{"formula": "Ba2SrSi3O9", "sg": "R-3m, rhombohedral", "xc": "r²SCANh", "calculated electronic band gap [eV]": 5.74}
{"formula": "Ti2Mo3Si3 (100)", "sg": "Ibam, orthorhombic", "case": "film thickness 9.6 Å", "xc": "LDA", "calculated electronic band gap [eV]": 0.00}
{"formula": "CaYAuAg (110)", "sg": "F-43m, cubic", "case": "film thickness 7.6 Å", "xc": "vdW-DF-C09", "calculated electronic band gap [eV]": 0.00}
{"formula": "VPd2NiGe2 (100)", "sg": "P21/m, monoclinic", "case": "film thickness 18.6 Å", "xc": "HSEsol", "calculated electronic band gap [eV]": 0.00}
{"formula": "Ag8InGa2", "sg": "Cm, monoclinic", "xc": "optB88-vdW", "calculated electronic band gap [eV]": 0.00}
{"formula": "GdPtSi (110)", "sg": "I41md, tetragonal", "case": "film thickness 11.6 Å", "xc": "r²SCAN", "calculated electronic band gap [eV]": 0.00}
{"formula": "CdPtGe", "sg": "Pnma, orthorhombic", "xc": "GGA-PBEsol", "calculated electronic band gap [eV]": 0.00}
{"formula": "RuGeSi", "sg": "P4/nmm", "case": "(001) surface, 10.7 Å film", "xc": "HISS+SOC", "calculated electronic band gap [eV]": 0.00}
{"formula": "AsP3", "sg": "Cm", "xc": "rVV10", "calculated electronic band gap [eV]": 0.00}
{"formula": "Ti5CrRh4 (110)", "sg": "P4/mmm, tetragonal", "case": "film thickness 8.4 Å", "xc": "r²SCAN", "remark": "doubtful", "calculated electronic band gap [eV]": 0.00}
{"formula": "HfTi6Sn4", "sg": "R-3m, rhombohedral", "xc": "HISS", "calculated electronic band gap [eV]": 0.00}
{"formula": "SrNi2Ge2", "sg": "Fmmm", "xc": "HSE", "calculated electronic band gap [eV]": 0.00, "experiment": "SrNi2Ge2 (ThCr2Si2 type, I4/mmm): band gap 0 eV (a metal, no gap)"}
{"formula": "CaMg2Cu4 (100)", "sg": "I4/mmm, tetragonal", "case": "film thickness 13.1 Å", "xc": "HSE", "calculated electronic band gap [eV]": 0.00}
{"formula": "Pb4AtI7", "sg": "Cm, monoclinic", "xc": "HSE", "calculated electronic band gap [eV]": 2.83}
{"formula": "Cs2CaClI3", "sg": "Immm", "case": "(010) surface, 12.1 Å film", "xc": "HSE", "calculated electronic band gap [eV]": 4.81}
{"formula": "In3Al6B2C", "sg": "C2/m", "xc": "HSE", "calculated electronic band gap [eV]": 0.00}
{"formula": "Nd2CN2O2", "sg": "P-3m1, trigonal", "xc": "vdW-DF2", "calculated electronic band gap [eV]": 0.83}
{"formula": "Pd2Au4In3 (001)", "sg": "C2/c, monoclinic", "case": "film thickness 10.2 Å", "xc": "MS-B86bl", "calculated electronic band gap [eV]": 0.00}
{"formula": "Ti2PtSi2 (100)", "sg": "P4/mbm, tetragonal", "case": "film thickness 12.4 Å", "xc": "HSE", "calculated electronic band gap [eV]": 0.00}
{"formula": "Pd2Zn5", "case": "(100)-cut slab, t ≈ 13 Å, outermost Zn atoms replaced with Li", "xc": "GGA-PBEsol", "calculated electronic band gap [eV]": 0.00}
{"formula": "V5RhPt4 (101)", "sg": "P4/mmm, tetragonal", "case": "film thickness 10.6 Å", "xc": "GGA-PBEsol", "calculated electronic band gap [eV]": 0.00}
{"formula": "LaBiO3", "sg": "P21/c", "case": "(010) surface, 12.7 Å film", "xc": "TASK", "remark": "doubtful: the cells may differ in a second way, such as a distortion that only some of them made, so their differences needn't come from the stated change", "calculated electronic band gap [eV]": 3.59}
{"formula": "PdPtGe", "sg": "P4/nmm, tetragonal", "xc": "HSE", "calculated electronic band gap [eV]": 0.00}
{"formula": "Rb2PdF6 (111)", "sg": "Fm-3m, cubic", "case": "film thickness 19.8 Å", "xc": "r²SCAN+D3(BJ)-ATM", "calculated electronic band gap [eV]": 2.78}